Computed values

When HfPdAg (#107) (ε_[110] = -0.5%, uniaxial) is calculated with r²SCAN+rVV10, the N(E) within ~0.2 eV of E_F is 0.341 states/eV per atom and the average Fermi velocity is 5.666 10⁵ m/s. When CdHgZn6Te8 (Cm) (+3% uniaxial strain along [010]) is calculated with PBEsol0, the calculated band-gap energy is 1.91 eV. When zinc aluminate spinel (#227) (ε_[110] = +0.5%, uniaxial) is calculated with HSE06, the calculated band-gap energy is 5.91 eV. We ran PET-OMat-S (machine-learned potential) on Ta2OsIr2NiZn2 (#115) (remark: doubtful: it relaxed to a cell whose proportions differ from the given one's by over 8%; without LO-TO splitting) and found that its top zone-centre optical mode is 214 cm^-1. We ran LAK on Sc6WO12 (#148) (pressurized to 1.5 GPa) and found that its directionally averaged hole effective mass (harmonic mean) is 1.175 m_0. When ScYAl2O6 (#164) is calculated with SevenNet-l3i5+D3(BJ) (machine-learned potential), the G_Hill is 86.29 GPa, the isotropic Young's modulus in the Voigt–Reuss–Hill (VRH) scheme is 224.1 GPa, the single-crystal elastic constant C11 is 268.1 GPa, the single-crystal elastic constant C12 is 133.4 GPa, the single-crystal elastic constant C13 is 146.9 GPa and the single-crystal elastic constant C33 is 281.8 GPa. When Mo2PtSe6 (#12) is calculated with rev-vdW-DF2, the atomic volume is 21.6 Å^3/atom. We ran SevenNet-0 (machine-learned potential) on Zr5C4O (#71) and found that its G_Hill is 127.9 GPa, its isotropic Young's modulus in the Voigt–Reuss–Hill (VRH) scheme is 323.7 GPa, its ν_H is 0.266, its polycrystalline longitudinal sound velocity is 7.781 km s⁻¹, its transverse acoustic velocity v_T in polycrystalline form is 4.395 km s⁻¹ and its θ_D from elastic constants is 618.2 K. We ran TM on InMoIr2 (#123) and found that its E_form is -0.24 eV/atom. When Y3PdAg2 (#123) is calculated with PBEsol, the single-crystal elastic constant C33 is 118.5 GPa, the single-crystal elastic constant C44 is 36.40 GPa, the ν_H is 0.320, the polycrystalline longitudinal sound velocity is 4.171 km s⁻¹, the transverse acoustic velocity v_T in polycrystalline form is 2.147 km s⁻¹ and the θ_D from elastic constants is 254.7 K. We ran r2SCAN on Cr2TaMoC4 (P2/m) and found that its N(E) within ~0.2 eV of E_F is 0.421 states/eV per atom, its degree of spin polarisation around E_F is 20.68 %, its G_Hill is 186.6 GPa, its isotropic Young's modulus in the Voigt–Reuss–Hill (VRH) scheme is 456.5 GPa, its largest local spin magnetic moment μ_spin is 2.289 μ_B and its ν_H is 0.223. We ran PBEsol on BWO (Bi2WO6) (#12) and found that its calculated band-gap energy is 1.90 eV. When Li3Sn (#225) is calculated with PET-OMat-S (machine-learned potential), the bulk modulus K is 29 GPa. We ran HSE06 on Zr2CoPtSi2 (C2/m) and found that its bulk modulus K is 195 GPa. When MoAu4 (#139) is calculated with HSE06, the N(E) within ~0.2 eV of E_F is 0.402 states/eV per atom. When Ru2Ir2Co (#160) is calculated with PBEsol, the N(E) within ~0.2 eV of E_F is 1.129 states/eV per atom, the degree of spin polarisation around E_F is -6.46 % and the largest local spin magnetic moment μ_spin is 1.383 μ_B.